compound & symmetry & system & theory & remark & result \\
\hline
Ru & P63/mmc & Br migration by the interstitial mechanism, at the highest saddle for diffusion within the (001) plane, Br next to 7 Ru & r²SCAN & - & shortest bromine-ruthenium distance 2.14 Å; distance between the Br atom and the closest Ru site of the perfect lattice 1.52 Å; jump length λ of the bromine atom 1.46 Å \\
clean Ge(001)-2×1 & - & reaction GeH2(g) → GeH2* (addition to dangling bonds; the Ge atom bridges the two sites) at neighbouring atoms of two dimers in one row (bare Ge and bare Ge), 2.56 nm² cell & HSE06-D3(BJ)//r2SCAN+rVV10 & not checked against measurements & E(product) − E(separated reactants) -2.48 eV \\
the reaction CHNH* → HCN* + H* on Ni/Si-terminated NiSi(010) (axes b < a < c) & - & - & optB88-vdW//rev-vdW-DF2 & the same calculation in rev-vdW-DF2 missed its lab check & activation energy (E_a) relative to the adsorbed reactant state 1.24 eV \\
MoO* dissociation to Mo* and O* on Mo(110) at a preadsorbed C coverage of 7.1 nm⁻² & - & surface cell area 1.12 nm² & RPBE//rev-vdW-DF2 & the surface itself rearranges; the layer rearranges into a higher form than its reference, and a lower one may exist; the layer has a lower arrangement that the search missed; the search may have missed a lower arrangement of the layer; may include a further rebuilding of the surface; only an estimate, as no saddle converged & activation energy (E_a) relative to the adsorbed reactant state 0.96 eV \\
C2H4* dissociation to CH2CH* and H* on the Al/Sc-terminated Al3Sc(111) surface at a preadsorbed N coverage of 13.8 nm⁻² & - & surface cell area 1.16 nm² & harmonic transition-state theory on r2SCAN+rVV10//rev-vdW-DF2 & the same calculation in rev-vdW-DF2 missed its lab check on clean surfaces' barriers; the surface itself rearranges; the layer rearranges into a lower form than its reference; the layer has a lower arrangement that the search missed; the barrier may be too high, as the path starts above the reactants' lowest state; counts from the reactant's rearranged layer; the top may be too high, as its layer is in a higher form than the reactant's; the layer is metastable & log10 of the rate constant of the forward reaction in s⁻¹ at 200 °C -8.0; log10 of the rate constant of the forward reaction in s⁻¹ at 300 °C -4.3; log10 of the rate constant of the forward reaction in s⁻¹ at 400 °C -1.7 \\
transition state in the aqueous oxidation of the Ge-Si bond of Ge(SiH3)(OH)2-SiH3 (a cluster model of SiGe) by H2O2 & - & no further explicit waters, etchant at 1 mol/L, one-step oxidation; at this point: Ge-O forms, Si-O forms, Ge-Si breaks, O-O breaks and H transfer & ωB97M-V/SMD//B3LYP-D4 & probably too high, as this functional overestimates saddles with a long O-O bond & Ge-Si Wiberg bond order (bond to the leaving group) 0.63; central Ge atomic charge (IAO) 0.88 e; q_IAO(leaving Si) 0.60 e; Ge-O Wiberg bond order (forming bond) 0.16 \\
single V atom on freestanding 1H-phase NbS2 monolayer with two S vacancies on opposite faces at nearest sites & - & - & rev-vdW-DF2 & not checked against measurements & permeation barrier across the sheet, referenced to the landing site 1.83 eV \\
reaction BC* → B* + C* on Al-terminated θ-CuAl2(001) & - & - & rev-vdW-DF2 & this method missed its lab check; the saddle has no imaginary mode on a rigid slab; the barrier may be too low, as DFT didn't follow the whole path & activation energy (E_a) relative to the adsorbed reactant state 1.80 eV \\
CH2CH(CH2)O* → CH2CHCH2* + O* on Ir(111) & - & - & harmonic transition-state theory on RPBE//rev-vdW-DF2 & - & log10 of the rate constant of the forward reaction in s⁻¹ at 200 °C 0.7; log10 of the rate constant of the forward reaction in s⁻¹ at 300 °C 3.0; log10 of the rate constant of the forward reaction in s⁻¹ at 400 °C 4.5; log₁₀(k_−1/s⁻¹), reverse step, per site with θ = 1 for each reacting adsorbate, T = 300 °C -1.2 \\
gas-phase silylation reaction NbF5 + SiH2Cl2 → Nb(SiHCl2)F4 + HF & - & - & PBE0-D3(BJ)//ωB97X-D3(BJ) & not checked against measurements & ΔH‡(298 K) relative to separated reactants on the singlet surface 151.9 kJ/mol \\
Cl-passivated Si(001)-(2×1) with +3.0% biaxial in-plane strain & - & reaction H(g) + Cl* → HCl(g) (abstraction by a radical) at a surface Si atom, 2.51 nm² surface cell & transition-state theory on r2SCAN+rVV10 & this method missed its lab check on barriers & base-10 logarithm of the per-site rate (s⁻¹, per free site) of barrier crossing from the gas at 1 Torr and 400 °C 4.6; base-10 logarithm of the per-site rate (s⁻¹, per free site) of barrier crossing from the gas at 1 Torr and 600 °C 4.9; base-10 logarithm of the per-site rate (s⁻¹, per free site) of barrier crossing from the gas at 1 Torr and 800 °C 5.2; base-10 logarithm of the per-site rate (s⁻¹, per free site) of barrier crossing from the gas at 1 Torr and 1000 °C 5.3 \\
wurtzite aluminum nitride & - & interstitial Mo (Mo_i) diffusion, path: the lowest for long-range travel within one plane, charge +2 & r²SCAN & not checked against measurements & migration energy barrier 2.27 eV; migration volume (positive if pressure raises the barrier) 0.5 Å^3 \\
gas-phase reaction Al(CH3CH(CH3)O)(CH3)2 + Si(NH2)4 → Al(NHSi(NH2)3)(CH3)2 + CH3CH(CH3)OH & - & second reactant: a molecular model of an amino group; surface modeled: silicon nitride & PW6B95-D3(BJ)//ωB97X-D3(BJ) & not checked against measurements; the saddle lies below the separated products & ΔH‡(298 K) relative to separated reactants on the singlet surface -30.4 kJ/mol \\
Cl_O defect in a-In-Ga-O (In/Ga = 1/1) & - & on a threefold O site with Ga neighbors at 1.85, 1.88 and 2.04 Å in the pristine host, Fermi energy at the conduction band edge, with respect to ½Cl2 and ½O2 & HSE06 (relaxed in HSE06) & a learned potential made the glass; not checked against measurements; one site in one model; the ion has left its site, so it's more like an interstitial near a neutral vacancy; includes a lasting rearrangement of the glass & energy of formation for charge state -1 3.92 eV \\
interstitial O near the a-HfO2/a-InGaZn4O7 interface & - & 1.2 Å inside a-HfO2 from interface 1, coordinated by 2 O (q = +2) or by 2 Hf and 1 Zn (q = -2) & HSE & one site in one model; a metastable level; the glass itself may hold the carrier; the defect moves or rebonds away from this site; this method missed its lab check; includes rebonding & mass-weighted structural difference between the equilibrium geometries in charge states 0 and -1 6.6 amu^½ Å \\
hydroxylated β-Ga2O3(010), with 5.8 terminal OH and 5.8 bridging OH per nm², after adsorbing 4.4 HF per nm² & - & 1.37 nm² cell & RPBE//r2SCAN+rVV10 & - & surface-modification-induced change in vacuum level relative to the electrostatic potential at the slab center 0.09 eV \\
amorphous In-Ga-Zn oxide (In:Ga:Zn = 2:1:2) & - & Zn atom (bonded to 4 O; 2.74 Å from the defect) at interstitial H (charge +1; as a hydroxyl; nearest metals In at 2.6 Å, In at 2.7 Å, Zn at 2.7 Å, Zn at 2.8 Å and Zn at 3.0 Å) & LAK on r2SCAN geometries & such values missed their lab check; a learned potential made the glass & ⁶⁷Zn quadrupolar coupling constant C_Q 39.3 MHz \\
gaseous Ir(OMe) & - & name: methoxoiridium & r2SCAN-D4//ωB97X-D3(BJ) & not checked against measurements & adiabatic ionisation energy 8.22 eV; vertical electron affinity 1.24 eV \\
WC & P-6m2 & Na on W's site, rich limits set by the pure elements or spontaneous vacancies, ignoring other compounds & optB86b-vdW on r2SCAN geometries & not checked against measurements; may not be converged with the cell's size & heat of solution of bulk sodium at the W-rich limit 6.39 eV; heat of solution of bulk sodium at the C-rich limit 5.90 eV \\
a-SiO2 (4.1 OH/nm²) & - & etch step (*O)3SiF + SF4(g) → (*O)2SiF2 + *OSF3 (SF4 breaking the Si-O back bond), fourfold-coordinated Si, initially 1.58 Å from F and 1.60/1.61/1.63 Å from its O neighbors, 1.60 Å bond dissociates, 1.45 nm² simulation cell & rev-vdW-DF2//r2SCAN+rVV10 & not checked against measurements; one patch of a glass that a learned potential made; one site of one small amorphous model; the reference surface relaxed to a lower form; the surface is metastable, as it has a lower form & adsorption energy ΔE_ads of the unreacted species (more negative = more strongly bound) -0.49 eV; energy change on forming the product from the separated reactants 0.26 eV \\
HZO & Pc & O vacancy, polar orthorhombic phase, Hf and Zr in alternate (001) planes, charge -1, spin 1/2, on the O site with 2 Hf and 2 Zr at a mean 2.19 Å, about C1 symmetry, nucleus: O with 2 Hf at 2.04 to 2.12 Å and 1 Zr at 2.15 Å, 4.39 Å from the atom with the most spin & PBEsol on HSE06 geometries & - & isotropic ¹⁷O hyperfine constant A_iso -5.79 MHz; anisotropic ¹⁷O hyperfine coupling constant b (A∥ = a + 2b) -1.69 MHz; quadrupolar coupling constant χ of oxygen-17 1.15 MHz; site spin magnetisation (Voronoi-cell integration) 0.024 electrons \\
reaction in water with NH3 and Ti(OH)3(OTi(OH)3) as reactants and Ti(OH)3(NH2) and Ti(OH)4 as products & - & undissociated solutes at 1 mol L⁻¹ in pure water, no explicit solvent molecules & ωB97M-V/C-PCM//B3LYP-D4 & checked against only a few measurements & reaction free energy at 25 °C 36.4 kJ/mol \\
hydroxylated α-Al2O3(0001), with 15.3 bridging OH per nm² & - & reaction O-H* + AlMe2(OiPr) → O-AlMe2* + iPrOH (first ligand exchange), 1.37 nm² cell & r2SCAN+rVV10 & - & post-reaction bond distance R(Al-O) of the newly formed bond 1.77 Å \\
amorphous InGaZnO4 & - & O atom (bonded to 1 In and 2 Ga; 3.19 Å from the defect) at an O vacancy (charge +2; the missing O was bonded to 1 In, 2 Ga and 1 Zn; nearest metals Ga at 2.2 Å, Ga at 2.2 Å, In at 2.3 Å, Zn at 2.7 Å and In at 3.3 Å) & HSE06 on r2SCAN geometries & such values missed their lab check; a learned potential made the glass & ¹⁷O NMR quadrupolar coupling parameter C_Q 5.22 MHz \\